Simulation summary

hexagonal GaN, Zn_{Ga}-Si_{Ga} associate, defect charge 0, C1 point symmetry by PBEsol at r2SCAN's lattice -> mean distance from Si to 4 N neighbours (for the defect's Si) 1.786 Å